crystal, symmetry, functional, spectral extent of optical hyperbolicity [eV]
Fe12As5, R32, DFT (r2SCAN), 0.00
Sc₂Au, Pnma, DFT (r2SCAN), 0.00
PdAgAu, C2, DFT (r2SCAN), 0.00
Ta₁₁Nb, Cmmm, DFT (r2SCAN), 0.00
Cu₃Al, Pmmn, DFT (r2SCAN), 0.00
PdPt2B, Cmcm, DFT (r2SCAN), 0.00
Pt₅CdP, P4/mmm, DFT (r2SCAN), 0.00
Pd₃Pt₄Zn, C2/m, DFT (r2SCAN), 0.00
MgZn2-type HoRe₂, -, DFT (r2SCAN), 0.00
Bi₆TaO₁₂, R3̄, DFT (r2SCAN), 0.15
Pd₅Se₂, C2/c, DFT (r2SCAN), 0.00
Er₂Au₂In, P4/mbm, DFT (r2SCAN), 0.00
CaIrCu, Imma, DFT (r2SCAN), 0.00